r²SCAN+rVV10 predicts that Ce-doped antipolar orthorhombic Pbca ZrO<sub>2</sub> with 12.5% of the cation sites occupied by Ce (0% biaxial strain relative to the polar phase's (111) plane, lowest-energy orientation for this phase, one Zr<sub>28</sub>Ce<sub>4</sub>O<sub>64</sub> SQS cell) (remark: not checked against measurements) has a pseudocubic lattice parameter, shortest axis of 5.102 Å, a median of the three pseudocubic lattice parameters of 5.142 Å and a longest pseudocubic lattice parameter of 5.297 Å.
r²SCAN+rVV10 predicts that La-doped antipolar orthorhombic Pbca ZrO<sub>2</sub> with 6.25% La on the cation sites and 1.56% charge-compensating O vacancies on the O sites (-3% biaxial strain relative to the polar phase's (111) plane, lowest-energy orientation for this phase, one Zr<sub>30</sub>La<sub>2</sub>O<sub>63</sub> SQS cell) (remark: not checked against measurements) has a pseudocubic lattice parameter, shortest axis of 5.007 Å, a median of the three pseudocubic lattice parameters of 5.067 Å and a longest pseudocubic lattice parameter of 5.234 Å.
GGA-PBEsol gives Eu-doped tetragonal (P42/nmc) ZrO<sub>2</sub> with Eu on 6.25% of cation sites and compensating vacancies on 1.56% of O sites (stress-free, Zr<sub>30</sub>Eu<sub>2</sub>O<sub>63</sub> SQS supercell, one configuration) (remark: not checked against measurements) a pseudocubic lattice parameter, shortest axis of 5.090 Å, a median of the three pseudocubic lattice parameters of 5.101 Å and a longest pseudocubic lattice parameter of 5.165 Å.
DFT-LDA predicts that polar orthorhombic ZrO<sub>2</sub> (Pca2₁) with N on 3.12% of anion sites, charge-compensated by vacancies on 1.56% of O sites (epitaxially constrained to the polar phase's -2% biaxially strained (001) plane, in its own most stable orientation, Zr<sub>32</sub>O<sub>61</sub>N<sub>2</sub> cell) (remark: not checked against measurements) has a pseudocubic lattice parameter, shortest axis of 4.920 Å, a median of the three pseudocubic lattice parameters of 5.104 Å and a longest pseudocubic lattice parameter of 5.235 Å.
r²SCAN+rVV10 predicts that HfO<sub>2</sub> (polar orthorhombic Pca2₁) doped with Gd on 6.25% of the cation sublattice and charge-balanced by vacancies on 1.56% of O sites (+3% biaxial strain relative to the polar phase's (111) plane, lowest-energy orientation for this phase, one Hf<sub>30</sub>Gd<sub>2</sub>O<sub>63</sub> SQS cell) (remark: not checked against measurements) has a pseudocubic lattice parameter, shortest axis of 5.107 Å, a median of the three pseudocubic lattice parameters of 5.121 Å and a longest pseudocubic lattice parameter of 5.317 Å.
DFT-LDA gives the tetragonal polymorph of ZrO<sub>2</sub> (P42/nmc) with 3.12% of its cation sites taken by Ba and 3.12% by W (stress-free, Zr<sub>30</sub>BaWO<sub>64</sub> SQS supercell, one configuration) (remark: not checked against measurements) a pseudocubic lattice parameter, shortest axis of 5.055 Å, a median of the three pseudocubic lattice parameters of 5.071 Å and a longest pseudocubic lattice parameter of 5.146 Å.
DFT-LDA predicts that Hf<sub>0.5</sub>Zr<sub>0.5</sub>O<sub>2</sub> (polar orthorhombic Pca2₁) doped with Sc on 12.5% of the cation sublattice and charge-balanced by vacancies on 3.12% of O sites (-2% biaxial strain relative to the polar phase's (001) plane, lowest-energy orientation for this phase, one Hf<sub>14</sub>Zr<sub>14</sub>Sc<sub>4</sub>O<sub>62</sub> SQS cell) (remark: not checked against measurements) has a pseudocubic lattice parameter, shortest axis of 4.906 Å, a median of the three pseudocubic lattice parameters of 5.039 Å and a longest pseudocubic lattice parameter of 5.200 Å.
r²SCAN+rVV10 gives monoclinic (P21/c) Hf0.75Zr0.25O2 with Si on 3.12% of the cation sites (stress-free, one quasi-random Hf23Zr8SiO64 cell) (remark: not checked against measurements) a pseudocubic lattice parameter, shortest axis of 5.096 Å, a median of the three pseudocubic lattice parameters of 5.156 Å and a longest pseudocubic lattice parameter of 5.304 Å.
GGA-PBEsol predicts that antipolar ZrO<sub>2</sub> (Pbca, No. 61) with 3.12% C occupancy of the anion positions and 3.12% of the O positions unoccupied to compensate (fully relaxed Zr<sub>32</sub>C<sub>2</sub>O<sub>60</sub> supercell) (remark: not checked against measurements) has a pseudocubic lattice parameter, shortest axis of 5.054 Å, a median of the three pseudocubic lattice parameters of 5.097 Å and a longest pseudocubic lattice parameter of 5.223 Å.
GGA-PBEsol predicts that HfO<sub>2</sub> (polar orthorhombic Pca2₁) doped with Sc on 12.5% of the cation sublattice and charge-balanced by vacancies on 3.12% of O sites (+2% biaxial strain relative to the polar phase's (001) plane, lowest-energy orientation for this phase, one Hf<sub>28</sub>Sc<sub>4</sub>O<sub>62</sub> SQS cell) (remark: not checked against measurements) has a pseudocubic lattice parameter, shortest axis of 4.967 Å, a median of the three pseudocubic lattice parameters of 5.128 Å and a longest pseudocubic lattice parameter of 5.306 Å.
DFT-LDA gives Ca-doped tetragonal (P42/nmc) Hf<sub>0.75</sub>Zr<sub>0.25</sub>O<sub>2</sub> with Ca on 3.12% of cation sites and compensating vacancies on 1.56% of O sites (stress-free, Hf<sub>23</sub>Zr<sub>8</sub>CaO<sub>63</sub> SQS supercell, one configuration) (remark: not checked against measurements) a pseudocubic lattice parameter, shortest axis of 5.020 Å, a median of the three pseudocubic lattice parameters of 5.021 Å and a longest pseudocubic lattice parameter of 5.096 Å.
DFT-LDA predicts that the tetragonal polymorph of HfO<sub>2</sub> (P42/nmc) with 12.5% of its cation sites taken by Y and 6.25% by Mo (stress-free, Hf<sub>26</sub>Y<sub>4</sub>Mo<sub>2</sub>O<sub>64</sub> SQS supercell, one configuration) (remark: not checked against measurements; the tetragonal cell is distorted, and is tetragonal only on average) has a pseudocubic lattice parameter, shortest axis of 5.038 Å, a median of the three pseudocubic lattice parameters of 5.062 Å and a longest pseudocubic lattice parameter of 5.127 Å.
r²SCAN gives Hf<sub>0.5</sub>Zr<sub>0.5</sub>O<sub>2</sub> (polar orthorhombic Pca2₁) doped with Ga on 12.5% of the cation sublattice and charge-balanced by vacancies on 3.12% of O sites (+2% biaxial strain relative to the polar phase's (111) plane, lowest-energy orientation for this phase, one Hf<sub>14</sub>Zr<sub>14</sub>Ga<sub>4</sub>O<sub>62</sub> SQS cell) (remark: not checked against measurements; the best-oriented polar phase is strongly distorted) a pseudocubic lattice parameter, shortest axis of 5.057 Å, a median of the three pseudocubic lattice parameters of 5.124 Å and a longest pseudocubic lattice parameter of 5.300 Å.
r²SCAN+rVV10 gives orthorhombic antipolar HfO<sub>2</sub> (space group No. 61, Pbca) containing gallium on 9.38% and vanadium on 9.38% of its cation sites (stress-free, Hf<sub>26</sub>Ga<sub>3</sub>V<sub>3</sub>O<sub>64</sub> SQS supercell, one configuration) (remark: not checked against measurements) a pseudocubic lattice parameter, shortest axis of 4.941 Å, a median of the three pseudocubic lattice parameters of 5.011 Å and a longest pseudocubic lattice parameter of 5.174 Å.
GGA-PBEsol predicts that antipolar orthorhombic (Pbca) ZrO2 with Ge on 3.12% of the cation sites and Ti on 3.12% of the cation sites (stress-free, one quasi-random Zr30GeTiO64 cell) (remark: not checked against measurements) has a pseudocubic lattice parameter, shortest axis of 5.008 Å, a median of the three pseudocubic lattice parameters of 5.056 Å and a longest pseudocubic lattice parameter of 5.224 Å.
r²SCAN+rVV10 predicts that antipolar orthorhombic (Pbca) ZrO2 with Nd on 6.25% of the cation sites and compensating vacancies on 1.56% of the O sites (clamped to the polar phase's (001) plane at +2% biaxial strain, in its own lowest orientation, one quasi-random Zr30Nd2O63 cell) (remark: not checked against measurements) has a pseudocubic lattice parameter, shortest axis of 4.979 Å, a median of the three pseudocubic lattice parameters of 5.185 Å and a longest pseudocubic lattice parameter of 5.401 Å.
r²SCAN gives antipolar Hf<sub>0.5</sub>Zr<sub>0.5</sub>O<sub>2</sub> (orthorhombic, Pbca, No. 61) with site occupancies of 3.12% Y (cation) and 1.56% H (anion) (stress-free, Zr<sub>16</sub>Hf<sub>15</sub>YO<sub>63</sub>H SQS supercell, one configuration) (remark: not checked against measurements) a pseudocubic lattice parameter, shortest axis of 5.034 Å, a median of the three pseudocubic lattice parameters of 5.091 Å and a longest pseudocubic lattice parameter of 5.253 Å.
DFT-LDA predicts that Be-doped antipolar orthorhombic Pbca HfO<sub>2</sub> with 3.12% Be on the cation sites and 1.56% charge-compensating O vacancies on the O sites (0% biaxial strain relative to the polar phase's (001) plane, lowest-energy orientation for this phase, one Hf<sub>31</sub>BeO<sub>63</sub> SQS cell) (remark: not checked against measurements) has a pseudocubic lattice parameter, shortest axis of 4.957 Å, a median of the three pseudocubic lattice parameters of 4.992 Å and a longest pseudocubic lattice parameter of 5.182 Å.
GGA-PBEsol predicts that non-polar orthorhombic (Pbcn) Hf0.5Zr0.5O2 with Ti on 12.5% of the cation sites (clamped to the polar phase's (001) plane at 0% biaxial strain, in its own lowest orientation, one quasi-random Hf14Zr14Ti4O64 cell) (remark: not checked against measurements) has a pseudocubic lattice parameter, shortest axis of 4.992 Å, a median of the three pseudocubic lattice parameters of 5.225 Å and a longest pseudocubic lattice parameter of 5.563 Å.
r²SCAN+rVV10 gives tetragonal (P42/nmc) Hf0.5Zr0.5O2 with Sr on 6.25% of the cation sites and Nb on 12.5% of the cation sites (stress-free, one quasi-random Hf13Zr13Nb4Sr2O64 cell) (remark: not checked against measurements; the tetragonal cell is distorted, and is tetragonal only on average) a pseudocubic lattice parameter, shortest axis of 5.083 Å, a median of the three pseudocubic lattice parameters of 5.105 Å and a longest pseudocubic lattice parameter of 5.304 Å.
r²SCAN+rVV10 predicts that Sn-doped antipolar orthorhombic Pbca Hf<sub>0.5</sub>Zr<sub>0.5</sub>O<sub>2</sub> with 6.25% of the cation sites occupied by Sn (-2% biaxial strain relative to the polar phase's (111) plane, lowest-energy orientation for this phase, one Hf<sub>15</sub>Zr<sub>15</sub>Sn<sub>2</sub>O<sub>64</sub> SQS cell) (remark: not checked against measurements) has a pseudocubic lattice parameter, shortest axis of 4.980 Å, a median of the three pseudocubic lattice parameters of 5.030 Å and a longest pseudocubic lattice parameter of 5.202 Å.
DFT-LDA predicts that the tetragonal polymorph of Hf<sub>0.5</sub>Zr<sub>0.5</sub>O<sub>2</sub> (P42/nmc) with 3.12% of its cation sites taken by Sr and 6.25% by Ta (stress-free, Zr<sub>15</sub>Hf<sub>14</sub>Ta<sub>2</sub>SrO<sub>64</sub> SQS supercell, one configuration) (remark: not checked against measurements; the tetragonal cell is distorted, and is tetragonal only on average) has a pseudocubic lattice parameter, shortest axis of 5.050 Å, a median of the three pseudocubic lattice parameters of 5.057 Å and a longest pseudocubic lattice parameter of 5.105 Å.
r²SCAN+rVV10 predicts that monoclinic (P21/c) HfO2 with Ba on 6.25% of the cation sites and Nb on 12.5% of the cation sites (stress-free, one quasi-random Hf26Nb4Ba2O64 cell) (remark: not checked against measurements) has a pseudocubic lattice parameter, shortest axis of 5.150 Å, a median of the three pseudocubic lattice parameters of 5.196 Å and a longest pseudocubic lattice parameter of 5.294 Å.
DFT-LDA gives antipolar orthorhombic (Pbca) ZrO2 with Er on 6.25% of the cation sites and compensating vacancies on 1.56% of the O sites (clamped to the polar phase's (001) plane at 0% biaxial strain, in its own lowest orientation, one quasi-random Zr30Er2O63 cell) (remark: not checked against measurements) a pseudocubic lattice parameter, shortest axis of 5.011 Å, a median of the three pseudocubic lattice parameters of 5.030 Å and a longest pseudocubic lattice parameter of 5.219 Å.